When KNpO5Zn [C2/c] is calculated with r²SCAN, the shortest Zn–O distance is 1.95 Å, the shortest Np–O distance is 1.96 Å and the shortest K–O distance is 2.59 Å.
We ran r²SCAN on Hf4In3N3Sc2 [C2/c] and found that its shortest Hf–N distance is 2.22 Å, its shortest Sc–N distance is 2.25 Å and its shortest Hf–In distance is 3.08 Å.
We ran r²SCAN+rVV10 on LiTlIBr [P63mc] and found that its shortest Li–Br distance is 2.45 Å, its shortest Li–I distance is 2.81 Å and its shortest Tl–Br distance is 3.14 Å.
We ran r²SCAN on CuIrLa2 [Amm2] and found that its shortest Ir–Cu distance is 2.75 Å, its shortest La–Cu distance is 3.01 Å and its shortest La–Ir distance is 3.06 Å.
We ran r²SCAN on AlCHf3N [P-3m1] and found that its shortest Hf–C distance is 2.22 Å, its shortest Hf–N distance is 2.26 Å and its shortest Hf–Al distance is 2.93 Å.
We ran r²SCAN on CaGaIn3 [C2/m] and found that its distance between nearest gallium atoms is 2.61 Å, its shortest In–Ga distance is 2.85 Å and its shortest Ca–Ga distance is 3.25 Å.
When Ba3Ru2TaO9 [P63/mmc] is calculated with r²SCAN, the shortest Ta–O distance is 1.99 Å, the shortest Ru–O distance is 2.00 Å and the shortest Ba–O distance is 2.81 Å.
When LaMgZn2 [Fm-3m] is calculated with r²SCAN, the shortest La–Zn distance is 3.06 Å and the shortest Mg–Zn distance is 3.06 Å.
We ran r²SCAN on AgMgSrZn2 [Imm2] and found that its shortest Ag–Zn distance is 2.67 Å, its distance between nearest zinc atoms is 2.67 Å, its shortest Mg–Zn distance is 2.73 Å and its shortest Sr–Ag distance is 3.32 Å.
When Co3Ge5Sc2 [Cmc2_1] is calculated with r²SCAN, the shortest Co–Ge distance is 2.28 Å, the shortest Sc–Co distance is 2.58 Å and the shortest Sc–Ge distance is 2.76 Å.
We ran r²SCAN on Cu2In3NiScZr2 [Amm2] and found that its shortest Ni–In distance is 2.60 Å, its shortest Cu–In distance is 2.71 Å, its shortest Sc–Cu distance is 2.84 Å and its shortest Zr–Cu distance is 2.84 Å.
When Rb3Y2SbTe6 [C2/m] is calculated with r²SCAN+rVV10, the shortest Sb–Te distance is 3.09 Å, the shortest Y–Te distance is 3.10 Å and the shortest Rb–Te distance is 3.62 Å.
We ran r²SCAN+rVV10 on silicon(II) chloride [C2/c] and found that its shortest Si–Cl distance is 2.04 Å.
When Hf2MoGa [P4/mmm] is calculated with r²SCAN, the shortest Hf–Ga distance is 2.87 Å and the shortest Hf–Mo distance is 2.87 Å.
When HgI6In2Pa [R3] is calculated with r²SCAN+rVV10, the shortest Pa–I distance is 3.02 Å, the shortest Hg–In distance is 3.34 Å and the shortest In–I distance is 3.36 Å.
When AuC2Y4 [Cmcm] is calculated with r²SCAN, the shortest Y–C distance is 2.47 Å and the shortest Y–Au distance is 2.91 Å.
We ran r²SCAN on Ag2LaMg4 [Cmmm] and found that its distance between nearest silver atoms is 2.74 Å, its shortest Mg–Ag distance is 2.79 Å and its shortest La–Ag distance is 3.40 Å.
We ran r²SCAN on Mg4IrZn [I4/mcm] and found that its shortest Mg–Ir distance is 2.69 Å and its shortest Ir–Zn distance is 2.74 Å.
We ran r²SCAN+rVV10 on B2Cs2S7 [C2/c] and found that its shortest B–S distance is 1.90 Å and its shortest Cs–S distance is 3.45 Å.
We ran r²SCAN on AuNaO [I4/mmm] and found that its shortest Au–O distance is 2.04 Å and its shortest Na–O distance is 2.35 Å.
We ran r²SCAN+rVV10 on KNpTe2 [R-3m] and found that its shortest Np–Te distance is 3.18 Å and its shortest K–Te distance is 3.50 Å.
We ran r²SCAN+U+rVV10 on Br8EuFe2 [C2/m] and found that its shortest Fe–Br distance is 2.31 Å and its shortest Eu–Br distance is 2.95 Å.
We ran r²SCAN on AuPt2Zn [R-3m] and found that its shortest Pt–Zn distance is 2.60 Å and its distance between nearest gold atoms is 2.82 Å.
We ran r²SCAN on Er2O14S2Te2Zn [P-1] and found that its shortest S–O distance is 1.47 Å, its shortest Te–O distance is 1.88 Å, its shortest Zn–O distance is 2.02 Å and its shortest Er–O distance is 2.22 Å.
When CaCo4Ga2Y2 [C2/m] is calculated with r²SCAN, the distance between nearest cobalt atoms is 2.34 Å, the shortest Co–Ga distance is 2.42 Å, the shortest Ca–Co distance is 2.72 Å and the shortest Y–Co distance is 2.95 Å.
When CoLi4Mn3O8 [C2/m] is calculated with r²SCAN+U, the shortest Mn–O distance is 1.92 Å, the shortest Li–O distance is 2.02 Å and the shortest Co–O distance is 2.04 Å.
When Sc6Ni2Te [Immm] is calculated with r²SCAN, the distance between nearest nickel atoms is 2.48 Å, the shortest Sc–Ni distance is 2.48 Å and the shortest Sc–Te distance is 2.89 Å.
When Cl6FrPu2 [C2/m] is calculated with r²SCAN+rVV10, the shortest Pu–Cl distance is 2.77 Å and the shortest Fr–Cl distance is 3.48 Å.
When Ca2Mn2O7 [P-1] is calculated with r²SCAN+U, the shortest Mn–O distance is 1.65 Å and the shortest Ca–O distance is 2.29 Å.
We ran r²SCAN on AlPd2V [P4/mmm] and found that its shortest Pd–Al distance is 2.59 Å and its shortest Pd–V distance is 2.81 Å.
When AlOs3Si2 [P4/mmm] is calculated with r²SCAN, the shortest Os–Si distance is 2.49 Å and the shortest Os–Al distance is 2.61 Å.
We ran r²SCAN on BaSr2 [Immm] and found that its shortest Ba–Sr distance is 4.35 Å.